First-principles data

transition-state theory on RPBE//r2SCAN+rVV10 gives the reaction H2(g) + CH3* → H* + CH4(g) (exchange with a surface group; the molecule's H atom bonds to the surface group's C atom, and the rest of the molecule stays on the surface) at a surface In atom on otherwise clean InSb(110) (a neighbouring Sb bears H, 1.80 nm² cell) (remark: not checked against measurements) a log₁₀ of the rate of crossing the barrier from the gas, per free site, in s⁻¹, at p = 1 Torr and T = 300 °C of -10.0, a log₁₀ of the rate of crossing the barrier from the gas, per free site, in s⁻¹, at p = 1 Torr and T = 400 °C of -8.1 and a log₁₀ of the rate of crossing the barrier from the gas, per free site, in s⁻¹, at p = 1 Torr and T = 500 °C of -6.6.